Simulation summary

- wurtzite Zn0.67Mg0.33O with Zr on 4.17% of the cation sites and compensating vacancies on 4.17% of the cation sites, stress-free, one quasi-random Zn28Mg16Zr2O48 cell, single domain: r²SCAN+rVV10 (remark: this method missed its lab check) piezoelectric constant d33 40.6 pm/V, piezoelectric constant d31 -15.1 pm/V, piezoelectric constant d15 -8.4 pm/V, piezoelectric constant d33,f of a clamped film (along c) 15.25 pm/V
- non-crystalline In–Ga–Zn oxide with [In]:[Ga]:[Zn] = 2:1:1, O atom (neighbours Ga at 1.88 Å (which has 4 O), Ga at 2.02 Å (5 O), In at 2.15 Å (6 O), In at 2.40 Å (6 O); 2.6 Å from the defect) at an O vacancy (charge +2; the missing O was bonded to 2 Ga and 1 Zn; nearest metals Zn at 2.0 Å, Ga at 2.2 Å, Ga at 2.3 Å, Ga at 2.5 Å and Ga at 3.3 Å): HSE06 on r²SCAN geometries (remark: such values missed their lab check; a learned potential made the glass; the sign means little, as η is near 1) quadrupole coupling C_Q of ¹⁷O 2.69 MHz, field-gradient asymmetry η 0.92
- pristine Cu(111), ordered monolayer of the phosphonic acid C10H6F17O3P (R-PO(OH)2 → RPO3* + H2, R = 1H,1H,2H,2H-perfluorodecyl): r²SCAN+rVV10 on rev-vdW-DF2 geometries (remark: not checked against measurements; a small difference, which magnifies errors) reaction energy per added molecule (on going from 2.60 to 3.04 per nm², negative if favourable) -2.8 eV, reaction energy per added molecule (on going from 3.04 to 3.64 per nm², negative if favourable) -2.5 eV
- O interstitial near the amorphous Al2O3/amorphous InGaZnO4 interface, 2.3 Å into the amorphous Al2O3 from interface 1, bonded to 1 Al + 1 In + 1 O at charge +1, bonded to 2 Al + 1 In at charge -2: HSE06 (remark: one site in one model; the defect moves or rebonds away from this site; this method missed its lab check) isotropic O-17 hyperfine coupling of the atom with the most spin (charge state -1) -36.5 MHz
- α-Al2O3, vacancy-C pair (V_O–C_Al), charge 0, spin 1/2, about C1 symmetry: r²SCAN on HSE06 geometries (remark: this charge is never the stable one) net spin on all the Al atoms 0.06 electrons, net spin on all the C atoms 0.76 electrons, net spin on all the O atoms 0.18 electrons
- substitutional Cl on one Al site 4.0 Å below the Al-terminated Al3Ta(110) surface: r²SCAN+rVV10 on rescaled rev-vdW-DF2 geometries (remark: the same calculation in rev-vdW-DF2 missed its lab check on pure metals) substitution energy (Cl taken from gaseous HCl minus ½ H2, Al returned to solid Al) 3.95 eV
- gas-phase ion-pair formation e⁻ + GeF4(NCMe) → GeF4⁻ + MeCN⁺ + e⁻, NCMe: acetonitrile: B2GP-PLYP-D3(BJ)//ωB97X-D3(BJ) (remark: not checked against measurements) thermochemical threshold energy at 0 K 11.01 eV
- gas-phase dissociation RhCp(CO)(py)⁺ → RhCp(py) + CO⁺, py: pyridine: ωB97M-V//ωB97X-D3(BJ) (remark: not checked against measurements) dissociation energy at 0 K 9.53 eV